Computed values

[r2SCAN meta-GGA] TiPdPtGa in I-4m2: elastic stiffness constant C66 = 44.3 GPa
[r2SCAN meta-GGA] SrF3 in Cmcm: m_e* along c = 4.9 mₑ, electron effective mass m_e* along the b direction = 22 mₑ, electron effective mass along the a axis = 35 mₑ
[r2SCAN meta-GGA] TaMoRhPt in Pmmm: abs(C_Q) for Mo = 1.55 MHz, highest Mo NQR frequency = 0.460 MHz, asymmetry parameter of the electric field gradient at Rh = 0.45, EFG tensor eigenvalue V_zz for Pt = -5.64 ×10²¹ V/m², asymmetry parameter of the electric field gradient at Pt = 0.62
[HSE06 with spin–orbit coupling] VFe₄AlSi₂ in R3̄m, electron transport: thermopower at 600 K for a doping level of 1e+18 cm⁻³ = -829 uV/K, thermopower at 600 K for a doping level of 1e+19 cm⁻³ = -631 uV/K, thermopower at 600 K for a doping level of 1e+20 cm⁻³ = -434 uV/K, thermopower at 600 K for a doping level of 1e+21 cm⁻³ = -246 uV/K
[r2SCAN meta-GGA] CuAu₄Al in Cmmm: asymmetry parameter of the electric field gradient at Al = 0.26
[r2SCAN meta-GGA] CaCrIrO6 in P-31c: EFG tensor eigenvalue V_zz for Ir = 8.36 ×10²¹ V/m², asymmetry parameter of the electric field gradient at Ir = 0.85, abs(C_Q) for Ir = 165 MHz, highest Ir NQR frequency = 91.8 MHz
[r2SCAN meta-GGA] LaYIrO₆ in P3̄1c: EFG tensor eigenvalue V_zz for Ir = 0.27 ×10²¹ V/m², asymmetry parameter of the electric field gradient at Ir = 0.89, abs(C_Q) for Ir = 5.24 MHz, highest Ir NQR frequency = 2.94 MHz
[HSE06 with spin–orbit coupling] magnesium indium selenide in R3̄m: undoped electrical conductivity over relaxation time at 600 K = 6.1e-05 ×10¹⁸ per Ω m s
[r²SCAN+rVV10] hexagonal SrTa₄O₁₁(112̄0) covered by hexagonal PtSb(101̄0) (remark: this method failed a lab check: work of separation): separation work = 0.43 J m-2
[r2SCAN meta-GGA] LaPtCuGe₂ in I4̄m2: EFG tensor eigenvalue V_zz for Pt = -2.66 ×10²¹ V/m², asymmetry parameter of the electric field gradient at Pt = 0.00
[r²SCAN+rVV10] CdIn₄As₄S in R3m: rms vibrational amplitude of sulfur in the c direction at 298 K = 0.110 Å, u_rms of S perpendicular to c at 298 K = 0.118 Å
[r2SCAN meta-GGA] SrRh₂SnP in P4/nmm (remark: metallic, and in good metals electrons carry most of the heat): ratio of bulk to shear moduli (K/G) = 2.94, compressional wave velocity = 4.69 km s⁻¹, v_t = 2.27 km s⁻¹, average sound velocity = 2.55 km s⁻¹, θ_Debye = 284 K, amorphous limit of the lattice thermal conductivity = 0.72 W/m·K
[r²SCAN with HSE06 band edges] Sr2Zr3O8 in C2/m, Nb on Zr's site, site 4h at 0 0.26 0.5 (remark: further charges may be stable): (+/0) charge transition level below the CBM = 1.14 eV, (0/-) charge transition level below the CBM = 0.63 eV
[r2SCAN meta-GGA] Lu contact to 3C-SiC(001): specific interfacial energy = 0.67 J m-2
[r²SCAN+rVV10] Tl₃BiSb₂Te₆ in C2/m, Sb-121 Mossbauer data: quadrupolar coupling constant at the Sb nucleus = 0.31 mm/s, EFG tensor eigenvalue V_zz for Sb = -0.71 ×10²¹ V/m², asymmetry parameter of the electric field gradient at Sb = 0.09
[r²SCAN+rVV10] Sn(100) coating on YAlO₃(010): interfacial distance = 2.86 Å